orthorhombic MgHgTeSe [Pmm2] by MS0 => ΔH_mix relative to MgHgTe2 (P-4m2) and MgHgSe2 (P-4m2) 12.66 meV per atom